{"compound": "Mg4SiGeO8", "space_group": "F-43m", "system": "+1.5% biaxial strain in the (001) plane, other dimensions held", "method": "TASK", "calculated smallest direct gap [eV]": 5.793}
{"compound": "Cs2O8IBr", "space_group": "I-4m2", "method": "HSE", "calculated band gap [eV]": 4.8}